Calculated properties

| compound | space group | functional | elastic stiffness c33 [GPa] | elastic stiffness c44 [GPa] | Poisson's ratio ν_H in the Hill approximation | longitudinal sound velocity v_l (polycrystalline) [km s⁻¹] | S-wave velocity of the polycrystalline material [km s⁻¹] | Debye temperature Θ_D from the average sound velocity [K] |
|---|---|---|---|---|---|---|---|---|
| Fr3HI2 | P-3m1, #164 | HSEsol | 13.99 | 8.18 | 0.291 | 1.674 | 0.909 | 81.98 |